Compound, System, Theory, Remark, Result
Hf₃₃.₃₃O₆₆.₆₇ glass, "C replacing Hf, ⟨…⟩ over sites", HSE06, this method missed its lab check; a learned potential made the glass; only 1 of 6 sites gave a value, vertical level above valence band (charge 0 to -1) 5.44 eV; vertical level below conduction band (charge 0 to -1) 0.20 eV
amorphous In64Ga21Sn15 oxide, -, r2SCAN, a learned potential made the glass, static dielectric constant 14.323